Simulation summary

Calculations on the (100) surface plane of orthorhombic WRh3 (Pmmn) (thickness t = 8.6 Å) with r2SCAN yield a mean nearest-neighbor separation of 2.575 Å, a separation of the film's two opposite outermost atomic planes of 6.550 Å and a shortest interatomic distance d_min of 2.526 Å.